Crystal; Case; Theory; Remark; Result
pristine p(2×2)-reconstructed Si(100) with buckled dimers; "surface Si atom (bonded to 3 Si, and to Hf of the adsorbate; 0.1 Å below the adsorbate-free surface's top heavy atom; one of 2 alike) beside intact adsorbed Hf(NEtMe)4, surface coverage 0.42 nm⁻²"; r2SCAN on r2SCAN+rVV10 geometries; -; "ground-state Bader charge of Si -0.03 e; QTAIM charge of Si in the presence of the core hole, including the hole's charge -1.30 e"
β-Si₃N₄; rhodium interstitial, charge state -3; r²SCAN; metastable, as the same atoms form a lower defect; "Bader charge of one Si atom 2.3 Å from the defect center 2.88 e; ⟨q_Bader⟩ over 2 Si atoms at 2.4 Å from the defect centre 2.67 e; Bader charge of one Si atom 2.5 Å from the defect center 2.99 e; Bader charge of one N atom 2.6 Å from the defect center -2.29 e; Bader charge of one N atom 2.7 Å from the defect center -2.31 e; ⟨q_Bader⟩ over 3 N atoms at 2.8 Å from the defect centre -2.29 e"